r²SCAN run on BeZn2SSe2 (space group Imm2) finished: volume per atom = 19.8 Å³ per atom